Calculated properties

| compound | symmetry | case | method | remark | isotropic ¹⁷⁷Hf hyperfine coupling a [MHz] | axial ¹⁷⁷Hf hyperfine coupling b (A∥ = a + 2b) [MHz] |
|---|---|---|---|---|---|---|
| HfO2 | Pca21, orthorhombic | complex of La incorporated on the Hf sublattice and F incorporated on the O sublattice (La_Hf–F_O), charge -1, spin 1/2, on the O site with 3 Hf at a mean 2.10 Å, about C1 symmetry, nucleus: Hf with 7 O at 2.06 to 2.22 Å, 3.36 Å from the atom with the most spin | HSE06 | hardly checked against measurements for such a metal; this charge is never the stable one; the electron may be partly the host's own; the orbital term is left out, and may be large; the isotropic part lacks core polarization | 29.2 | -0.89 |